| Compound | Symmetry | Case | Functional | Remark | Defect formation energy with EF halfway between the VBM and CBM [eV] |
|---|---|---|---|---|---|
| MgCdGe₂As₄ | I4̄, no. 82 | H in an interstitial position (Hᵢ), in the growth that favours it most | r2SCAN+rVV10 with HSE06 band edges | - | 1.48 |
| Hg₂Cd₂ZnTe₅ | I4̄m2, no. 119 | Te vacancy (VTe), site 2c at 0 0.5 0.25, in the growth that favours it most | r2SCAN+rVV10 with HSE06 band edges | further charges may be stable | 1.18 |
| Ga₂GeTe | I4̄2d, no. 122 | Te antisite on the Ge site (TeGe), in the growth that favours it most | r2SCAN+rVV10 with HSE06 band edges | further charges may be stable | 1.32 |
| monoclinic aluminum orthoniobate | C2/m, no. 12 | O self-interstitial (Oᵢ), in the growth that favours it most | r2SCAN with HSE06 band edges | - | 2.44 |
| AlVO4 | C2/m | interstitial H, in the growth that favours it most | r2SCAN with HSE06 band edges | - | -0.25 |
| Ba₂Si (dibarium silicide) | Pnma, no. 62 | C substituting for Si (CSi), in the growth that favours it most | r2SCAN with HSE06 band edges | further charges may be stable | 1.48 |
| r-BS | R-3m | O on S's site, in the growth that favours it most | r2SCAN+rVV10 with HSE06 band edges | - | 1.99 |
| TeSO4 | Ima2 | O vacancy, site 8c at 0.07 0.64 0.5, in the growth that favours it most | r2SCAN with HSE06 band edges | By its imaginary polar vibration the perfect crystal would distort at 0 K, and these numbers are for the undistorted form | 1.01 |